{"formula": "the gas-phase dissociation TaCl(OH) → Ta(OH) + Cl", "xc": "ωB97M-V//ωB97X-D3(BJ)", "remark": "not checked against measurements; a ground state's spin is unsure", "ΔE_diss(0 K) [eV]": 5.02}
{"formula": "gas-phase dissociation InH(NMe3) → In(NMe3) + H", "xc": "CCSD(T)//ωB97X-D3(BJ)", "remark": "not checked against measurements", "ΔE_diss(0 K) [eV]": 2.63}
{"formula": "dissociation of HfCl2I into HfClI and Cl in the gas phase", "xc": "PBE0-D3(BJ)//ωB97X-D3(BJ)", "remark": "not checked against measurements", "ΔE_diss(0 K) [eV]": 5.24}
{"formula": "the gas-phase dissociation GaMe(NEt2) → Ga(NEt2) + CH3", "xc": "r²SCAN-D4//ωB97X-D3(BJ)", "remark": "not checked against measurements", "ΔE_diss(0 K) [eV]": 1.07}
{"formula": "gas-phase dissociation NbMe → Nb + CH3", "xc": "ωB97M-V//ωB97X-D3(BJ)", "remark": "not checked against measurements", "ΔE_diss(0 K) [eV]": 2.52}
{"formula": "the gas-phase dissociation RuO(OH) → Ru(OH) + O", "xc": "PBE0-D3(BJ)//ωB97X-D3(BJ)", "remark": "not checked against measurements; a ground state's spin is unsure", "ΔE_diss(0 K) [eV]": 5.02}
{"formula": "gas-phase dissociation SiMe(vinyl) → Si(vinyl) + CH3", "xc": "CCSD(T)//ωB97X-D3(BJ)", "remark": "not checked against measurements", "ΔE_diss(0 K) [eV]": 3.15}
{"formula": "the gas-phase dissociation C2H5Cl → CH2ClCH2 + H", "case": "parent molecule: chloroethane", "xc": "CCSD(T)//ωB97X-D3(BJ)", "remark": "not checked against measurements", "ΔE_diss(0 K) [eV]": 4.30}
{"formula": "the gas-phase dissociation GaCl3(OMe2) → GaCl3 + Me2O", "xc": "PBE0-D3(BJ)//ωB97X-D3(BJ)", "remark": "not checked against measurements", "ΔE_diss(0 K) [eV]": 0.99}
{"formula": "gas-phase dissociation Sb(NMe2)3 → Sb(NMe2)2 + NMe2", "xc": "PBE0-D3(BJ)//ωB97X-D3(BJ)", "remark": "not checked against measurements", "ΔE_diss(0 K) [eV]": 2.21}
{"formula": "the gas-phase dissociation Nb(NMe2)4 → Nb(NMe2)3 + NMe2", "xc": "B2GP-PLYP-D3(BJ)//ωB97X-D3(BJ)", "remark": "not checked against measurements", "ΔE_diss(0 K) [eV]": 3.70}
{"formula": "vapor-phase Nb(OH)3 splitting into neutral Nb(OH)2 and OH fragments", "xc": "B2GP-PLYP-D3(BJ)//ωB97X-D3(BJ)", "remark": "not checked against measurements; a ground state's spin is unsure", "ΔE_diss(0 K) [eV]": 4.53}
{"formula": "the gas-phase dissociation SbCl2(NCO) → SbCl2 + NCO", "xc": "PBE0-D3(BJ)//ωB97X-D3(BJ)", "remark": "not checked against measurements", "ΔE_diss(0 K) [eV]": 3.32}
{"formula": "the gas-phase dissociation CH2ClCH2Cl → CH2Cl + CH2Cl", "case": "parent molecule: 1,2-dichloroethane", "xc": "B2GP-PLYP-D3(BJ)//ωB97X-D3(BJ)", "remark": "not checked against measurements", "ΔE_diss(0 K) [eV]": 3.61}
{"formula": "gas-phase dissociation Si(SiMe3)Cl3 → Si(SiMe3)Cl2 + Cl", "xc": "B2GP-PLYP-D3(BJ)//ωB97X-D3(BJ)", "remark": "not checked against measurements", "ΔE_diss(0 K) [eV]": 4.56}
{"formula": "gas-phase dissociation PH2(NHMe) → PH2 + NHMe", "xc": "ωB97M-V//ωB97X-D3(BJ)", "remark": "not checked against measurements", "ΔE_diss(0 K) [eV]": 3.09}
{"formula": "the gas-phase dissociation NHiPr → (CH3)2CNH + H", "case": "parent molecule: isopropylaminyl radical", "xc": "ωB97M-V//ωB97X-D3(BJ)", "remark": "not checked against measurements", "ΔE_diss(0 K) [eV]": 0.97}
{"formula": "gas-phase dissociation RhCp(CO)(NCMe) → Rh(CO)(NCMe) + Cp", "case": "NCMe: acetonitrile", "xc": "B2GP-PLYP-D3(BJ)//ωB97X-D3(BJ)", "remark": "not checked against measurements", "ΔE_diss(0 K) [eV]": 3.21}
{"formula": "gas-phase dissociation BMeF2 → BMeF + F", "xc": "B2GP-PLYP-D3(BJ)//ωB97X-D3(BJ)", "remark": "not checked against measurements", "ΔE_diss(0 K) [eV]": 7.34}
{"formula": "dissociation of AsOCl into AsCl and O in the gas phase", "xc": "r²SCAN-D4//ωB97X-D3(BJ)", "remark": "not checked against measurements", "ΔE_diss(0 K) [eV]": 5.21}
{"formula": "dissociation of B2Cl4 into BCl2BCl and Cl in the gas phase", "case": "parent molecule: diboron tetrachloride", "xc": "r²SCAN-D4//ωB97X-D3(BJ)", "remark": "not checked against measurements", "ΔE_diss(0 K) [eV]": 4.59}
{"formula": "vapor-phase AlF(NH2)2 splitting into neutral AlF(NH2) and NH2 fragments", "xc": "PBE0-D3(BJ)//ωB97X-D3(BJ)", "remark": "not checked against measurements", "ΔE_diss(0 K) [eV]": 4.39}
{"formula": "dissociation of AsF5 into AsF4 and F in the gas phase", "xc": "ωB97M-V//ωB97X-D3(BJ)", "remark": "not checked against measurements; unsure, as CCSD(T) disagrees", "ΔE_diss(0 K) [eV]": 4.20}
{"formula": "the gas-phase dissociation Hdmamp → (CH3)2NCHC(CH3)2OH + H", "case": "parent molecule: 1-dimethylamino-2-methyl-2-propanol", "xc": "B2GP-PLYP-D3(BJ)//ωB97X-D3(BJ)", "remark": "not checked against measurements", "ΔE_diss(0 K) [eV]": 3.82}